* (010)-oriented V5Ir surface (#65), 6.2 Å thick layer: LDA D(E) averaged from about 0.2 eV below to about 0.2 eV above E_F 1.500 states/eV per atom
* YNiCu, film, in (110) orientation,, film thickness ~9 Å, plane indexed on the ordered lattice, Zn replacing the outermost Cu atoms: PBEsol D(E) averaged from about 0.2 eV below to about 0.2 eV above E_F 0.655 states/eV per atom